Computed values

Within r2SCAN meta-GGA, BiSbNb2O8 [No. 8] (periodic 2/2 multilayer) is found to have a median energy of the optical transitions of 6.138 eV.
CsScCdS3 [No. 63] was studied in HSE12s, where its median energy of the optical transitions equals 6.860 eV.
Within HSE06 hybrid DFT, cubic perovskite SrSiO3 is found to have a median energy of the optical transitions of 13.70 eV.
GeSeS [No. 115] (periodic 2/2 multilayer) was studied in GW (G₀W₀@HSE06), where its median energy of the optical transitions equals 7.130 eV.
Within PBEsol+D3(BJ), Al2SbAs [Cmmm] (3 + 3 superlattice) is found to have a median energy of the optical transitions of 3.792 eV.
cubic LaAlO3 [No. 221] was studied in DFT (PBEsol), where its median energy of the optical transitions equals 8.642 eV.
ZnCN2 [R-3m] was studied in HSE03, where its median energy of the optical transitions equals 8.236 eV.
ordered TlAgSe0.5S0.5 [No. 99] (periodic 1/1 multilayer) was studied in DFT (PBEsol), where its median energy of the optical transitions equals 2.330 eV and its highest zone-centre vibration of the computed cell equals 196.5 cm⁻¹.
Within SCAN, post-perovskite MgGeO3 [Cmcm] is found to have a median energy of the optical transitions of 11.49 eV.
Within DFT (PBEsol), LaGaSe2 [Pmn21] is found to have a median energy of the optical transitions of 3.586 eV and a hole mass (harmonic mean over directions) of 0.296 m_e.
Within HSE06 hybrid DFT, CdCN2 [R-3m] is found to have a median energy of the optical transitions of 8.485 eV.
CaBiSbO4 [No. 12] (periodic 2/2 multilayer) was studied in DFT (PBEsol), where its median energy of the optical transitions equals 6.023 eV.
Within PBEsol+D3(BJ), AlSb [No. 136] is found to have a median energy of the optical transitions of 3.524 eV.
BaHgO2 [No. 166] was studied in HSE06+BSE, where its median energy of the optical transitions equals 7.053 eV.
Within PBEsol+D3, Al2SeSBr2 [No. 6] is found to have a median energy of the optical transitions of 6.897 eV.
α-PbO2-type SnO2 was studied in SCAN+rVV10, where its median energy of the optical transitions equals 9.469 eV.
LaGaTe2 [Pmn21] was studied in HSE06 hybrid DFT, where its median energy of the optical transitions equals 3.748 eV.
AlAs [No. 136] was studied in HSE06+BSE, where its median energy of the optical transitions equals 4.251 eV.
ordered Rb0.5K0.5CuC2 [No. 115] (periodic 1/1 multilayer) was studied in HSE06+BSE, where its median energy of the optical transitions equals 3.944 eV.
ordered CuAl0.5Ga0.5S2 [No. 82] (periodic 1/1 multilayer) was studied in r²SCANh, where its median energy of the optical transitions equals 7.050 eV.
Within HSE06 hybrid DFT, TlAgS [P4/nmm] is found to have a median energy of the optical transitions of 4.423 eV.
Within HSE06 hybrid DFT, ordered Si0.5Ge0.5 [No. 4] (periodic 2/2 multilayer) is found to have a median energy of the optical transitions of 3.377 eV.
K2Na2PoTe [P4/nmm] (2 + 2 superlattice) was studied in HSE06 hybrid DFT, where its median energy of the optical transitions equals 5.340 eV.
CsLaCdS3 [Cmcm] was studied in HSE06 hybrid DFT, where its median energy of the optical transitions equals 6.843 eV.
InVO4 [I41/a] was studied in DFT (PBEsol), where its median energy of the optical transitions equals 5.846 eV.
Within r²SCANh, TiO2-II is found to have a median energy of the optical transitions of 6.607 eV.
AlGaTe3 [Pmm2] (2 + 2 superlattice) was studied in PBE0, where its median energy of the optical transitions equals 6.009 eV.
SnGeSe4 [I-4] (1 + 1 superlattice) was studied in HSE06 hybrid DFT, where its median energy of the optical transitions equals 5.547 eV.
Within mTASK, ordered ZnS0.5Se0.25Te0.25 [No. 82] is found to have a median energy of the optical transitions of 7.220 eV.
LiBSe2 [No. 122] was studied in MS-PBEl, where its median energy of the optical transitions equals 6.461 eV.
Within revM11, LiScS2 [No. 156] is found to have a median energy of the optical transitions of 12.19 eV.
Within HSE06 hybrid DFT, ordered Ag2SiTe0.5S0.5Se2 [No. 26] (periodic 2/2 multilayer) is found to have a median energy of the optical transitions of 5.704 eV.